DFT results

Formula	Case	Functional	Remark	Result
amorphous indium-zinc oxide (1:5 In:Zn)	O atom (bonded to 1 In and 3 Zn; 3.49 Å from the defect) at interstitial H (charge -1; as a hydroxyl; nearest metals Zn at 2.4 Å, Zn at 2.4 Å, Zn at 2.7 Å, Zn at 2.7 Å and Zn at 3.0 Å)	DFT (r2SCAN)	such values missed their lab check; a learned potential made the glass; it may ionize in a larger cell; metals trap two of the electrons, and in HSE06 such forms are almost never as stable as charge +1; includes a lasting rearrangement of the glass	¹⁷O C_Q -2.61 MHz; electric field gradient asymmetry parameter 0.43
amorphous In-Ga-Zn-O (In:Ga:Zn = 2:3:1)	O atom (bonded to 2 In and 2 Ga; to 2 In and 1 Ga without the defect; 3.69 Å from the defect) at interstitial H (charge -1; as a hydroxyl; nearest metals Ga at 2.4 Å, Ga at 2.5 Å, In at 2.6 Å, Ga at 2.8 Å and In at 3.2 Å)	LAK on r2SCAN geometries	such values missed their lab check; a learned potential made the glass; the structure isn't a minimum in HSE06; metals trap two of the electrons, and in HSE06 such forms are almost never as stable as charge +1; the sign means little, as η is near 1	¹⁷O C_Q 2.89 MHz
Ga2O3 (amorphous)	O atom (bonded to 3 Ga; 2.81 Å from the defect) at an O vacancy holding one H (charge -1; as H on metal; the missing O was bonded to 3 Ga; nearest metals Ga at 1.9 Å, Ga at 1.9 Å, Ga at 2.0 Å, Ga at 2.6 Å and Ga at 3.2 Å)	LAK on r2SCAN geometries	such values missed their lab check; a learned potential made the glass; metals trap two of the electrons	¹⁷O C_Q 4.89 MHz
amorphous In-Ga oxide (In:Ga = 2:1)	O atom (bonded to 2 In and 2 Ga; 3.15 Å from the defect) at an O vacancy (charge 0; the missing O was bonded to 2 In and 1 Ga; nearest metals Ga at 1.5 Å, In at 1.9 Å, In at 2.4 Å, In at 3.2 Å and Ga at 3.3 Å)	LAK on r2SCAN geometries	such values missed their lab check; a learned potential made the glass	¹⁷O C_Q 4.60 MHz
amorphous In-Ga-Zn oxide (In:Ga:Zn = 2:1:3)	O atom (bonded to 4 In; 2.91 Å from the defect) at interstitial H (charge +1; as a hydroxyl; nearest metals Zn at 2.4 Å, Zn at 2.4 Å, In at 2.5 Å, In at 2.6 Å and In at 2.7 Å)	LAK on r2SCAN geometries	such values missed their lab check; a learned potential made the glass	¹⁷O C_Q -0.80 MHz
InGaZnO4 (amorphous)	O atom (bonded to 2 In and 1 Ga; 3.88 Å from the defect) at an O vacancy holding one H (charge -1; as H on metal; the missing O was bonded to 2 In, 1 Ga and 1 Zn; nearest metals In at 1.8 Å, Zn at 1.9 Å, Ga at 2.3 Å, In at 2.6 Å and Zn at 3.0 Å)	LAK on r2SCAN geometries	such values missed their lab check; a learned potential made the glass; it may ionize in a larger cell; metals trap two of the electrons, and in HSE06 such forms are almost never as stable as charge +1	¹⁷O C_Q 4.78 MHz
amorphous Ga-Zn oxide (Ga:Zn = 2:1)	O atom (bonded to 2 Ga and 1 Zn; 3.07 Å from the defect) (the higher in coupling of 2 such) at an O vacancy (charge +2; the missing O was bonded to 2 Ga and 1 Zn; nearest metals Ga at 2.3 Å, Zn at 2.3 Å, Ga at 2.4 Å, Ga at 3.1 Å and Ga at 3.4 Å)	LAK on r2SCAN geometries	such values missed their lab check; a learned potential made the glass	¹⁷O C_Q 5.09 MHz
amorphous indium-zinc oxide (5:1 In:Zn)	O atom (bonded to 3 In and 1 Zn at 2.07 to 2.25 Å), defect-free, quenched sample 7	HSE06 on r2SCAN geometries	such values missed their lab check; a learned potential made the glass	¹⁷O C_Q 1.60 MHz
amorphous In-Ga oxide (In:Ga = 1:5)	O atom (bonded to 2 In and 1 Ga; to 1 In and 2 Ga without the defect; 2.96 Å from the defect) at an O vacancy holding one H (charge +1; as H on metal; the missing O was bonded to 3 Ga; nearest metals Ga at 1.5 Å, Ga at 1.9 Å, Ga at 3.4 Å, Ga at 3.6 Å and Ga at 3.6 Å)	LAK on r2SCAN geometries	such values missed their lab check; a learned potential made the glass; includes a lasting rearrangement of the glass; the sign means little, as η is near 1	¹⁷O C_Q -3.53 MHz
amorphous In-Ga-Zn-O (In:Ga:Zn = 1:4:1)	O atom (bonded to 2 In, 1 Ga and 1 Zn; 2.84 Å from the defect) at an O vacancy (charge 0; the missing O was bonded to 3 In and 1 Ga; nearest metals Ga at 1.6 Å, In at 1.8 Å, In at 2.6 Å, In at 2.7 Å and Ga at 3.2 Å)	LAK on r2SCAN geometries	such values missed their lab check; a learned potential made the glass	¹⁷O C_Q 2.39 MHz
amorphous In-Ga-Zn-O (In:Ga:Zn = 5:1:3)	O atom (of a hydroxyl; neighbours In at 2.20 Å (which has 5 O), In at 2.21 Å (6 O), Zn at 2.38 Å (5 O); H at 0.965 Å; 0.97 Å from the defect) at interstitial H (charge -1; as a hydroxyl; nearest metals Zn at 2.6 Å, Zn at 2.6 Å, In at 2.6 Å, In at 2.6 Å and Ga at 2.7 Å)	DFT (r2SCAN)	such values missed their lab check; a learned potential made the glass; metals trap two of the electrons, and in HSE06 such forms are almost never as stable as charge +1; includes a lasting rearrangement of the glass	¹⁷O C_Q -6.18 MHz; electric field gradient asymmetry parameter 0.24
amorphous In-Ga-Zn-O (In:Ga:Zn = 1:3:6)	O atom (bonded to 4 Zn; 3.88 Å from the defect) at an O vacancy holding one H (charge -1; as H on metal; the missing O was bonded to 1 Ga and 2 Zn; nearest metals Ga at 1.8 Å, Zn at 1.9 Å, Zn at 2.5 Å, Ga at 2.9 Å and Zn at 3.4 Å)	DFT (r2SCAN)	such values missed their lab check; a learned potential made the glass; it may ionize in a larger cell; metals trap two of the electrons, and in HSE06 such forms are almost never as stable as charge +1	¹⁷O C_Q 2.41 MHz; electric field gradient asymmetry parameter 0.80
amorphous indium-gallium oxide (3:1 In:Ga)	O atom (bonded to 4 In; 2.29 Å from the defect) at an O vacancy holding two H (charge +2; as one H on metal and a hydroxyl; the missing O was bonded to 3 In and 1 Ga; nearest metals In at 2.1 Å, Ga at 2.2 Å, In at 2.2 Å, In at 2.5 Å and In at 3.4 Å)	DFT (r2SCAN)	such values missed their lab check; a learned potential made the glass; the sign means little, as η is near 1	¹⁷O C_Q -1.90 MHz; electric field gradient asymmetry parameter 0.99
amorphous Ga-Zn oxide (Ga:Zn = 5:1)	O atom (bonded to 3 Ga; 4.00 Å from the defect) at interstitial H (charge -1; as a hydroxyl; nearest metals Zn at 2.3 Å, Ga at 2.3 Å, Ga at 2.4 Å, Ga at 2.7 Å and Ga at 3.0 Å)	LAK on r2SCAN geometries	such values missed their lab check; a learned potential made the glass; metals trap two of the electrons; includes a lasting rearrangement of the glass	¹⁷O C_Q 5.26 MHz
amorphous In-Ga-Zn-O (In:Ga:Zn = 2:1:1)	O atom (bonded to 2 In and 2 Zn; 3.28 Å from the defect) at interstitial H (charge -1; as H on metal; nearest metals In at 1.8 Å, Ga at 1.9 Å, Ga at 2.7 Å, Ga at 3.2 Å and In at 3.2 Å)	DFT (r2SCAN)	such values missed their lab check; a learned potential made the glass; the structure isn't a minimum in HSE06; usually not the lowest form at this charge; includes a lasting rearrangement of the glass; the sign means little, as η is near 1	¹⁷O C_Q 2.04 MHz; electric field gradient asymmetry parameter 0.96
amorphous gallium-zinc oxide (1:2 Ga:Zn)	O atom (bonded to 1 Ga and 2 Zn; 3.13 Å from the defect) at an O vacancy (charge +2; the missing O was bonded to 1 Ga and 2 Zn; nearest metals Zn at 1.7 Å, Ga at 2.6 Å, Zn at 3.1 Å, Zn at 3.2 Å and Ga at 3.3 Å)	HSE06 on r2SCAN geometries	such values missed their lab check; a learned potential made the glass	¹⁷O C_Q 5.13 MHz